{"formula": "gas-phase reaction [MgPh2]2 → 2 MgPh2", "xc": "a collision-limit estimate on r²SCAN-D4//PBE0-D3(BJ)", "remark": "not checked against measurements", "upper bound on log10(k∞/s⁻¹) at 200 °C": 2.4, "upper bound on log10(k∞/s⁻¹) at 300 °C": 5.5, "upper bound on log10(k∞/s⁻¹) at 400 °C": 7.6}
{"formula": "the gas-phase reaction [InCl2(NEt2)]2 → 2 InCl2(NEt2)", "xc": "a collision-limit estimate on r²SCAN-D4//PBE0-D3(BJ)", "remark": "not checked against measurements", "upper bound on log10(k∞/s⁻¹) at 200 °C": -5.1, "upper bound on log10(k∞/s⁻¹) at 300 °C": -0.4, "upper bound on log10(k∞/s⁻¹) at 400 °C": 2.8}